We ran HSE06 + SOC on holes in AgGaGeSe$_{4}$ (space group I$\bar{4}$, #82) and found that its Seebeck coefficient at 900 K (doping 1e+18 per cm³) is 794 μV/K, its Seebeck coefficient at 900 K (doping 1e+19 per cm³) is 596 μV/K, its Seebeck coefficient at 900 K (doping 1e+20 per cm³) is 398 μV/K and its Seebeck coefficient at 900 K (doping 1e+21 per cm³) is 201 μV/K.
We ran r2SCAN + SOC on CB electrons in K$_{5}$La$_{4}$Si$_{4}$O$_{16}$F (space group I$\bar{4}$, #82) (remark: The electrons are so heavy that they may hop rather than move in bands, which the calculation assumes) and found that its Seebeck coefficient at 900 K (doping 1e+18 per cm³) is -898 μV/K, its Seebeck coefficient at 900 K (doping 1e+19 per cm³) is -700 μV/K, its Seebeck coefficient at 900 K (doping 1e+20 per cm³) is -502 μV/K and its Seebeck coefficient at 900 K (doping 1e+21 per cm³) is -304 μV/K.
When CB electrons in CaC$_{2}$O$_{2}$N$_{2}$ (space group R3c, #161) is calculated with HSE06 + SOC, the Seebeck coefficient at 900 K (doping 1e+18 per cm³) is -796 μV/K, the Seebeck coefficient at 900 K (doping 1e+19 per cm³) is -597 μV/K, the Seebeck coefficient at 900 K (doping 1e+20 per cm³) is -398 μV/K and the Seebeck coefficient at 900 K (doping 1e+21 per cm³) is -198 μV/K.
When holes in PbBi6O4(PO4)4 (space group P-1) is calculated with r2SCAN + SOC, the Seebeck coefficient at 900 K (doping 1e+18 per cm³) is 785 μV/K, the Seebeck coefficient at 900 K (doping 1e+19 per cm³) is 587 μV/K, the Seebeck coefficient at 900 K (doping 1e+20 per cm³) is 389 μV/K and the Seebeck coefficient at 900 K (doping 1e+21 per cm³) is 194 μV/K.